Calculated properties

Formula, Symmetry, System, Theory, Remark, Magnetic moment per atom [μB per atom]
tetragonal CrCu4, "I4/m, tetragonal", with the lattice vectors of CrIr4, DFT (r2SCAN), -, 0.79
trigonal Hf2SnV2Se10, "P-3m1, trigonal", -, rVV10, -, 0.15
Ca2Hf2Ni11Pd, I4/mmm, -, DFT (LDA), -, 0.09
orthorhombic VPtGa, "Cmcm, orthorhombic", -1.5% strain applied along the [010] axis, HSE12s, -, 0.00
tetragonal FePd6Ir, "P4/mmm, tetragonal", -, DFT (r2SCAN), doubtful, 0.39
orthorhombic ZrFeH, "Pmma, orthorhombic", -, HISS, -, 0.33
perovskite potassium trifluoronickelate, -, -, hybrid DFT (HSE06), -, 0.00
manganese aluminium boride MAB phase, "Cmmm, orthorhombic", +2.4% equibiaxial strain in (100), PBEsol+SOC, -, 0.19